Ba₄Cu₃Ge₂₀ [Pm3̄n, no. 223] | PBEsol | longitudinal speed of sound 4.11 km/s | transverse speed of sound 2.15 km/s | Debye temperature 254 K [experimental value: Debye temperature 283 K (clathrate, X-ray powder diffraction)]
B20 GaPd | optB86b-vdW | longitudinal speed of sound 4.64 km/s | transverse speed of sound 2.34 km/s | Debye temperature 317 K
PtAs2 [Pa-3] | MS2 | longitudinal speed of sound 5.18 km/s | transverse speed of sound 3.04 km/s | Debye temperature 383 K [experimental value: Debye temperature 325 K (approximate)]
B₂CNi₂Tm [I4/mmm, no. 139] | r2SCAN | longitudinal speed of sound 6.11 km/s | transverse speed of sound 3.15 km/s | Debye temperature 474 K [experimental value: B2CNi2Tm (phase not stated): Debye temperature 320 K (1.5 to 400 K, calorimetric, specific heat)]
CsCl-type BrCs [Pm3̄m, no. 221] | rVV10 | longitudinal speed of sound 2.69 km/s | transverse speed of sound 1.53 km/s | Debye temperature 149 K [experimental value: longitudinal speed of sound 2.464 km/s (CsCl structure, polycrystal, derived from elastic constants and density, VRH average), transverse speed of sound 1.408 km/s (CsCl type, single crystal, 298 K, Hill average of single-crystal constants, ultrasonic pulse), Debye temperature 145 K (single crystal)]
ζ-Fe2N-type CV₂ | rVV10 | longitudinal speed of sound 8.32 km/s | transverse speed of sound 4.51 km/s | Debye temperature 672 K [experimental value: VC0.5 (alloy, orthorhombic, Pbcn): Debye temperature 490 K (calorimetric)]
beta-F₂Pb | vdW-DF3-opt2 | longitudinal speed of sound 3.66 km/s | transverse speed of sound 1.72 km/s | Debye temperature 222 K [experimental value: longitudinal speed of sound 3.407 km/s (fluorite, single crystal, 298 K, Hill average of single-crystal constants, resonance), transverse speed of sound 1.717 km/s (fluorite, single crystal, 300 K, Hill average of single-crystal constants, ultrasonic pulse), Debye temperature 219 K (cubic)]
CrP₄ [C2/c, no. 15] | r2SCAN | longitudinal speed of sound 7.17 km/s | transverse speed of sound 4.37 km/s | Debye temperature 549 K